r2SCAN+rVV10 predicts that cleavage on the (010) plane of P (Cmce, orthorhombic) (A17-type lattice (a < c < b), cut across a 3.22 Å gap between atomic planes) (remark: on a k-mesh that may miss the band edges) has a calculated band gap (at a rigid opening of 0.15 Å) of 0.00 eV, a calculated band gap (at a rigid opening of 0.3 Å) of 0.02 eV, a calculated band gap (at a rigid opening of 0.45 Å) of 0.03 eV, a calculated band gap (at a rigid opening of 0.6 Å) of 0.05 eV, a calculated band gap (at a rigid opening of 0.64 Å) of 0.05 eV and a calculated band gap (at a rigid opening of 0.8 Å) of 0.07 eV. RPBE on r2SCAN geometries predicts that a substitutional germanium impurity at the zirconium site (Ge_{Zr}) in ZrSi2 (Cmcm, orthorhombic) (remark: not checked against measurements) has a solution energy (against bulk Ge and bulk Zr) of 4.14 eV. rev-vdW-DF2 gives the reaction Ni(PF3)* → Ni* + PF3* on Ni/Si-terminated NiSi(010) (axes b < a < c) (remark: this method puts whole depositions too far uphill) a reaction energy (each species adsorbed separately) of 0.45 eV. RPBE predicts that diffusion of the pair of substitutional Sn and a vacancy on Si sites in bulk tetragonal MoSi2 (remark: the same calculation in r2SCAN missed its lab check) has a migration barrier of 0.80 eV. r2SCAN + transition-state theory with a kT/h prefactor predicts that a Si dangling bond (backed by three Si, a centre of the Pb family) near the interface of SiO2-covered Si(110) capped with HfO2 (0.8 Å into the Si from interface 4, the lower (110) face of Si against SiO2, total charge 0, reaction: Si• + H2 → Si-H + H) (remark: one path at one site in one model; the released atom ends up bonded, not free; the same calculation in HSE06 missed its lab check) has a log10 of the zero-point-corrected forward rate per second (at 125 °C) of 7.2, a log10 of the zero-point-corrected forward rate per second (at 400 °C) of 9.8, a log10 of the zero-point-corrected reverse rate per second (at 125 °C) of 7.9 and a log10 of the zero-point-corrected reverse rate per second (at 400 °C) of 10.2. RPBE-D3(0) on r2SCAN+rVV10 geometries gives a single Ar atom on free-standing monolayer 1H-MoSe2 with O substituting one Se in the top layer (at the maximum of the minimum-energy path through the sheet) (remark: bonds of the sheet break open; new bonds form within the sheet) a net spin moment of 2 μB. r2SCAN on HSE06 geometries predicts that a substitutional zinc impurity at the lanthanum site (Zn_{La}) in hexagonal La2O3 (P-3m1, trigonal) (charge 0, spin 1/2, about Cs symmetry, nucleus: O with 4 La at 2.38 to 2.46 Å, 2.97 Å from the atom with the most spin, mean of 2 alike) (remark: a lower, rearranged state exists) has a quadrupole coupling eQVzz/h of ¹⁷O of -0.79 MHz and a net spin on the atom (in its Voronoi cell) of 0.030 electrons. HSE06 on r2SCAN geometries gives crystalline InGaZnO4 (R3m) at a substitutional P doping level of 1.4×10²¹/cm³ (Zn-site fraction 11.1%) (layered Ga/Zn ordering, periodically repeated neutral impurities of C_s symmetry, r2SCAN lattice of the pure host crystal, spin-orbit coupling not included) (remark: this method missed its lab check; the host is distorted throughout the cell; another form is close in energy, and other methods may prefer it) a rise of the absorption edge (undoped host with as many electrons in rigid bands) of 1.341 eV, an optical effective mass (undoped host with as many electrons in rigid bands) of 0.455 m_e and a unscreened plasma energy (undoped host with as many electrons in rigid bands) of 2.03 eV.